{"compound": "PbSi5C3Ge3", "space_group": "P3m1", "method": "rev-vdW-DF2", "average volume per atom [Å³ per atom]": 15.9}
{"compound": "InAlSb2", "space_group": "R3m", "system": "-1% uniaxial strain along [0001]", "method": "DFT (r2SCAN)", "mh* (harmonic average over directions) [m_0]": 0.107}